{"formula": "AsBi2S(11-20) surface", "sg": "R-3m, No. 166", "case": "8.0 Å thick", "xc": "r2SCAN", "mean distance to the nearest neighbour [Å]": 2.750, "distance between the film's outermost nuclei [Å]": 6.271, "shortest distance between two atoms [Å]": 2.734}
{"formula": "Al2InSb3(010) surface", "sg": "Imm2, No. 44", "case": "20.0 Å thick", "xc": "r2SCAN", "mean distance to the nearest neighbour [Å]": 2.692, "distance between the film's outermost nuclei [Å]": 18.54, "shortest distance between two atoms [Å]": 2.645}
{"formula": "MgPd6Zn5(010) surface", "sg": "Cmmm, No. 65", "case": "18.4 Å thick", "xc": "r2SCAN", "mean distance to the nearest neighbour [Å]": 2.626, "distance between the film's outermost nuclei [Å]": 16.58, "shortest distance between two atoms [Å]": 2.592}
{"formula": "Au5Ta(10-10) surface", "sg": "P-62m, No. 189", "case": "17.1 Å thick", "xc": "r2SCAN", "mean distance to the nearest neighbour [Å]": 2.764, "distance between the film's outermost nuclei [Å]": 15.74, "shortest distance between two atoms [Å]": 2.708}
{"formula": "Y2NiZn", "case": "(110) film, about 10 Å thick, with Lu for the outermost Y", "xc": "PBEsol", "mean distance to the nearest neighbour [Å]": 2.719, "height between the outermost atoms [Å]": 7.213, "distance from a replaced site to the nearest atom of the rest of the film [Å]": 2.650}
{"formula": "BiCdClS2(010) surface", "sg": "C2/m, No. 12", "case": "7.9 Å thick", "xc": "HSE06", "mean distance to the nearest neighbour [Å]": 2.559, "distance between the film's outermost nuclei [Å]": 6.552, "shortest distance between two atoms [Å]": 2.526}
{"formula": "PbSr2(001) surface", "sg": "Pnma, No. 62", "case": "20.2 Å thick", "xc": "r2SCAN", "mean distance to the nearest neighbour [Å]": 3.378, "distance between the film's outermost nuclei [Å]": 18.45, "shortest distance between two atoms [Å]": 3.328}
{"formula": "NbSnTiV(110) surface", "sg": "F-43m, No. 216", "case": "9.1 Å thick", "xc": "r2SCAN", "remark": "doubtful", "mean distance to the nearest neighbour [Å]": 2.750, "distance between the film's outermost nuclei [Å]": 7.214, "shortest distance between two atoms [Å]": 2.712}
{"formula": "Mg2Sc2Zr", "case": "(001) film, ca. 11 Å thick, in the ordered crystal's own setting, outermost Mg sites occupied by Li", "xc": "PBEsol", "mean distance to the nearest neighbour [Å]": 3.154, "height between the outermost atoms [Å]": 8.998, "distance from a replaced site to the nearest atom of the rest of the film [Å]": 3.288}
{"formula": "MgCdZnTe3", "sg": "Cm", "case": "(010) surface, 8.9 Å film", "xc": "HSE06", "mean distance to the nearest neighbour [Å]": 2.677, "distance between the film's outermost nuclei [Å]": 7.256, "shortest distance between two atoms [Å]": 2.597}
{"formula": "N2S2Sr5(010) surface", "sg": "C2/m, No. 12", "case": "9.7 Å thick", "xc": "HSE06", "mean distance to the nearest neighbour [Å]": 2.607, "distance between the film's outermost nuclei [Å]": 7.455, "shortest distance between two atoms [Å]": 2.462}
{"formula": "PdRhSc2(110) surface", "sg": "P4/mmm, No. 123", "case": "4.5 Å thick", "xc": "r2SCAN", "mean distance to the nearest neighbour [Å]": 2.652, "distance between the film's outermost nuclei [Å]": 2.340, "shortest distance between two atoms [Å]": 2.627}
{"formula": "zircon-type AsO4Sc(110) surface", "case": "7.1 Å thick", "xc": "r2SCAN", "mean distance to the nearest neighbour [Å]": 1.771, "distance between the film's outermost nuclei [Å]": 6.683, "shortest distance between two atoms [Å]": 1.688}
{"formula": "Br6SnZr(11-20) surface", "sg": "R-3, No. 148", "case": "10.2 Å thick", "xc": "r2SCAN", "mean distance to the nearest neighbour [Å]": 2.595, "distance between the film's outermost nuclei [Å]": 10.40, "shortest distance between two atoms [Å]": 2.512}
{"formula": "AuPt2Zn3(110) surface", "sg": "P4/mmm, No. 123", "case": "8.0 Å thick", "xc": "r2SCAN", "mean distance to the nearest neighbour [Å]": 2.632, "distance between the film's outermost nuclei [Å]": 6.332, "shortest distance between two atoms [Å]": 2.557}
{"formula": "Br6Hg2NaRb(11-20) surface", "sg": "R-3, No. 148", "case": "10.7 Å thick", "xc": "HSE06", "mean distance to the nearest neighbour [Å]": 2.703, "distance between the film's outermost nuclei [Å]": 10.50, "shortest distance between two atoms [Å]": 2.488}